formula  symmetry  theory  calculated band gap Eg [eV]
Ba3SbBO3  P63/mmc  HSE  2.4